DFT results

| compound | system | method | p-orbital spin population in the atom's PAW sphere [electrons] |
|---|---|---|---|
| monoclinic HfO<sub>2</sub> | Sn<sub>Hf</sub>–N<sub>i</sub> pair, charge 0, spin 1/2, about C1 symmetry, nucleus: O with 3 Hf at 2.09 to 2.18 Å, 2.59 Å from the atom with the most spin | HSE06 hybrid DFT | 0.019 |
| theta-Al<sub>2</sub>O<sub>3</sub> | Hf<sub>Al</sub>–H<sub>i</sub> pair, charge -1, spin 1/2, on the Al site with 6 O at a mean 1.93 Å, about Cs symmetry, nucleus: O with 3 Al at 1.79 Å, 3.27 Å from the atom with the most spin | HSE06 hybrid DFT | 0.006 |